DFT results

MgTaAg6 [P4/mmm]
functional: SevenNet-0 (machine-learned potential)
formation energy: 0.12 eV/atom

trigonal Sn$_2$PtS$_3$Se$_3$ [P3m1]
functional: SCAN+rVV10
remark: doubtful: it includes the strain energy of another functional's geometry
formation energy: -0.45 eV/atom

tetragonal MoRu$_2$Ni [P4/mmm]
functional: MACE-MPA-0 (machine-learned potential)
formation energy: 0.00 eV/atom

rhombohedral PbSi$_7$C$_3$Ge$_5$ [R3m]
functional: SCAN+rVV10
remark: doubtful: it includes the strain energy of another functional's geometry
formation energy: 0.39 eV/atom

BaCa2NP [P4/mmm]
functional: rSCAN
remark: doubtful: it includes the strain energy of another functional's geometry
formation energy: -0.99 eV/atom

orthorhombic Cu$_6$MgGe [Amm2]
functional: DFT (LDA)
remark: doubtful: it includes the strain energy of another functional's geometry
formation energy: -0.03 eV/atom

triclinic Mg$_2$Zn$_3$Se$_2$O$_3$ [P1]
functional: DFT (PBEsol)
formation energy: -1.43 eV/atom

hexagonal NbMnAs [P$\bar{6}$2m]
functional: hybrid DFT (HSE06)
remark: not the ground state; doubtful: it includes the strain energy of another functional's geometry
formation energy: -0.34 eV/atom

cubic gallium selenide [F$\bar{4}$3m]
functional: PET-OMat-S (machine-learned potential)
formation energy: -0.23 eV/atom
experiment: GaSe (phase not stated): formation enthalpy -38.5 kcal/mol (298 K)

CO2 [P42/mnm]
functional: r²SCAN+D3(BJ)-ATM
formation energy: -1.40 eV/atom

HfMn3Zn8 [P3m1]
functional: DFT (PBEsol)
formation energy: 0.02 eV/atom

monoclinic La$_2$Ta$_2$C$_3$ [C2/m]
functional: optPBE-vdW
formation energy: -0.41 eV/atom

trigonal TaVSSe$_3$ [P3m1]
functional: rev-vdW-DF2
formation energy: -0.85 eV/atom

monoclinic TaPtS$_2$Se$_2$ [Cm]
functional: BEEF-vdW
remark: doubtful: it includes the strain energy of another functional's geometry
formation energy: -0.56 eV/atom

monoclinic K$_2$Li$_2$CuPdS$_4$ [Cm]
functional: MACE-MPA-0 (machine-learned potential)
formation energy: -0.83 eV/atom

rhombohedral Sc$_5$SeP$_4$ [R$\bar{3}$m]
functional: hybrid DFT (HSE06)
formation energy: -1.78 eV/atom